r2SCAN gives the (010) surface of Mg₂InPN₄ (#31) (top layer Mg₂N₂, then PN, from the bulk band edges) an ionization energy of 4.66 eV.

r2SCAN predicts that a neutral F-site vacancy in cubic aluminum fluoride (fluorine-rich environment) has a unrelaxed formation energy of 7.30 eV and a change of net moment of 1 μB.

r2SCAN predicts that Na vacancy diffusion in rock-salt sodium hydride (1- charge state) has a migration barrier (one hop, over the shortest distance, 3.39 Å) of 0.48 eV.

r2SCAN gives an isolated S solute atom in Hf₃Ge₂ (#127) (remark: it replaces Ge) a heat of solution at saturation of 0.90 eV and a change of volume of -4.3 Å³ per solute atom.

PBE0 predicts that a Ga atom occupying an Al lattice site next to a Ga atom occupying an Al lattice site in theta-alumina (remark: some electrons of Ga_Al–Ga_Al(-2) may be the host's own; the host may rearrange around Ga_Al–Ga_Al(-2)) has a transition level above valence band (0/-2) of 6.92 eV.

r2SCAN with HSE06 band edges gives a Ni atom occupying a Zn lattice site in ZnAlAsSe (#160) a zero phonon line (hole capture at charge -1) of 1.44 eV, a relaxation energy (hole capture at charge -1) of 0.17 eV, a mean phonon energy (hole capture at charge -1) of 31 meV, a lower bound on the Huang Rhys factor (hole capture at charge -1) of 5.6, a classical barrier to nonradiative capture (hole capture at charge -1) of 2.32 eV and an emission peak if radiative (hole capture at charge -1) of 1.26 eV.

DD-RSH-CAM predicts that interstitial H in YNiSb (F-43m) has a transition level above valence band (+1/0) of 0.16 eV and a transition level below conduction band (+1/0) of 0.03 eV.

HSE06 predicts that an Y atom occupying a Ge lattice site in alpha-quartz germanium dioxide (remark: Y_Ge can rearrange into a lower defect; the host may rearrange around Y_Ge(+2); a lower state of Y_Ge(+2) may be missing; shallow levels aren't counted) has a highest stable charge of 2 e.

HSE06 gives the F interstitial next to a Fe atom occupying a Ga lattice site in gallium nitride (GaN) (remark: Fe_Ga–F_i(+1) can rearrange into a lower defect; Fe_Ga–F_i can rearrange into a lower defect; F_i can rearrange into a lower defect) a binding energy (positive if they attract) (Fe_Ga(0) + F_i(+1) → Fe_Ga–F_i(+1)) of -0.14 eV.

r2SCAN predicts that the (100) surface of cation-ordered rock-salt lithium orthoniobate (top layer Li₃O₃, then NbO) has a filled surface states above valence top of 0.41 eV and a tensile surface stress averaged over directions of 1.9 N/m.

r2SCAN+rVV10 predicts that GeVTe₃ (#148) has an exfoliation energy of 20.0 meV/Å², an exfoliation energy of 83 meV/atom and a layer ionisation energy of 5.25 eV.

r2SCAN with HSE06 band edges predicts that an Al atom occupying a Zn lattice site in Ca₂CuZn₂P₃ (#194) (growth conditions giving the lowest defect formation energy) has a formation energy with Fermi level at valence band top (charge +1) of 0.13 eV and a formation energy with Fermi level at valence band top (charge 0) of 0.99 eV.

r2SCAN+rVV10 with HSE06 band edges gives F on O's site in ZrMo2O8 (C2/m) (site 4i at 0.39 0 0.63, in the growth that favours it most) (remark: further charges may be stable) a formation energy with Fermi level at valence band top (charge +1) of -2.40 eV and a formation energy with Fermi level at valence band top (charge 0) of 0.61 eV.

r2SCAN with HSE06 band edges predicts that a Mg-site vacancy in orthorhombic magnesium germanium nitride (growth conditions giving the lowest defect formation energy) has a formation energy with Fermi level at valence band top (charge +2) of 5.04 eV, a formation energy with Fermi level at valence band top (charge -1) of 7.44 eV and a formation energy with Fermi level at valence band top (charge -2) of 9.51 eV.

HSE06 gives a Si atom occupying a Sc lattice site in bixbyite scandium oxide a metastable transition level above valence band (+1/0) of 5.36 eV, a metastable transition level below conduction band (+1/0) of 0.34 eV, a metastable transition level above valence band (0/-1) of 4.81 eV and a metastable transition level below conduction band (0/-1) of 0.89 eV.

r2SCAN predicts that Zn migration by the interstitial mechanism in GaAs (zinc-blende, charge 0) has a migration barrier (in all three dimensions) of 1.27 eV.

r2SCAN predicts that a randomly mixed alloy of MoₓSn₁₋ₓNi₃ (x = 0.25) (#59) has a mixing energy of 14.2 meV/atom, an interaction parameter of 0.304 eV per shared site, a density of 9.77 g/cm³ and a volume above Vegard's law of 0.0 %.

r2SCAN predicts that NiCr₂S₄ (#12) has a formation energy of -0.89 eV per atom.

r2SCAN+rVV10 gives the (001) surface of InSbS₄ (#10) (top layer 2 S, then InSb) a cleavage energy of 18.3 meV/Å² and a tensile surface stress averaged over directions of 0.1 N/m.

r2SCAN predicts that the (110) surface of CsNbB2O6 (Pmn21) (ending in half a plane of O over B, half a plane of O and O) has an outer atoms move out from slab middle (O) of 0.66 Å.

r2SCAN gives an isolated Bi solute atom in Chevrel-phase Mo₃S₄ (remark: it replaces S) a heat of solution at saturation of 0.57 eV and a change of volume of 3.9 Å³ per solute atom.

r2SCAN with HSE06 band edges predicts that a Zr atom occupying an Y lattice site in yttrium oxyfluoride (YOF) (#14) has a zero phonon line (hole capture at charge 0) of 5.37 eV, a relaxation energy (hole capture at charge 0) of 1.17 eV, a mean phonon energy (hole capture at charge 0) of 63 meV, a lower bound on the Huang Rhys factor (hole capture at charge 0) of 18.6, a classical barrier to nonradiative capture (hole capture at charge 0) of 3.77 eV and an emission peak if radiative (hole capture at charge 0) of 4.20 eV.

r2SCAN+rVV10 predicts that a randomly mixed alloy of AgInₓGa₁₋ₓSe₂ (x = 0.25) (#122) has a volume of 25.2 Å³ per atom.

HSE06 predicts that a P atom occupying a Si lattice site in zinc-blende SiGe (long-range-ordered alloy) (remark: P_Si(+1) can rearrange into a lower defect; shallow levels aren't counted) has an only stable charge of 1 e.

PBE0 predicts that C on O's site next to Hf on In's site in bixbyite In2O3 (Ia-3) (remark: C_O–Hf_In(+7) may not be converged; C_O(+6) may not be converged) has a binding energy (positive if they attract) (C_O(+6) + Hf_In(+1) → C_O–Hf_In(+7)) of -2.38 eV.

r2SCAN+rVV10 with HSE06 band edges predicts that a Li atom occupying a Cd lattice site in MgCd₂ZnSe₄ (#82) (multiplicity 2, Wyckoff letter c, fractional position 0, 0.5, 0.25) (remark: further charges may be stable) has a unpaired electrons (charge 0) of 1 and a unpaired electrons (charge -1) of 0.00.

r2SCAN with HSE06 band edges predicts that a C atom occupying a P lattice site in MgBeSn₂P₄ (#82) (growth conditions giving the lowest defect formation energy) (remark: further charges may be stable) has a formation energy with Fermi level at valence band top (charge +1) of 4.05 eV, a formation energy with Fermi level at valence band top (charge 0) of 3.38 eV and a formation energy with Fermi level at valence band top (charge -1) of 3.46 eV.

r2SCAN+rVV10 predicts that a neutral Co-site vacancy in Co₂PdTa₄Se₁₂ (#12) (cobalt-rich environment) has a formation energy of 2.01 eV.

r2SCAN predicts that the (001) surface of Ni₃PtSi₄ (#6) (top layer half a layer of Si, then Ni, Ni, Si and Si) has a work function of 4.56 eV.

r2SCAN with HSE06 band edges predicts that a Si interstitial in HP3-silicon disulfide has a transition level above valence band (+4/+3) of 0.27 eV, a transition level below conduction band (+4/+3) of 3.93 eV, a transition level above valence band (+3/+2) of 0.29 eV, a transition level below conduction band (+3/+2) of 3.91 eV, a transition level above valence band (+2/0) of 2.07 eV and a transition level below conduction band (+2/0) of 2.13 eV.

r2SCAN gives the (110) surface of full-Heusler LiRhGa₂ (top layer LiRhGa₂, then LiRhGa₂) a surface energy of 1.03 J/m².

r2SCAN gives the (001) surface of Ho(TeO3)Cl (Pnma) (ending in Cl over O, from the bulk band edges) (remark: 4f levels left out) an electron affinity of 2.79 eV.